## ScNi5 [P6/mmm]
vdW-DF-cx results
density of states within about 0.4 eV of the Fermi level: 1.201 states/eV per atom
spin polarisation near the Fermi level: -21.40 %
largest spin moment on one atom: 0.304 μB

## Yb2Pd2In [P4/mbm]
r²SCAN results
remark: doubtful: the average over energy may be far from the value at the Fermi level itself, and can even change the other way
density of states within about 0.4 eV of the Fermi level: 4.942 states/eV per atom